Computed values

monoclinic Sr6Bi2AsP (P2_1/c) by r²SCAN+rVV10 => shear modulus 17.2 GPa, Young's modulus 44.0 GPa, Poisson ratio 0.28, density 4.64 g/cm³, hydrostatic bulk modulus 33.4 GPa, universal anisotropy index 0.22
NaSmP4O12 (P21/c) by r2SCAN => shear modulus 36.4 GPa, Young's modulus 88.7 GPa, Poisson ratio 0.22, density 3.50 g/cm³, hydrostatic bulk modulus 52.1 GPa, universal anisotropy index 0.37